Li2CaSiO4 (I-42m, #121), neutral calcium-on-lithium antisite defect, relative to the pure elements, supercell of 32 atoms by rSCAN (remark: doubtful: it includes the strain energy of another functional's geometry) → formation energy 3.53 eV
(110) Ti2CN surface (P4/mmm, #123), 8.5 Å thick film by GGA-PBEsol → specific surface energy 1.62 J/m^2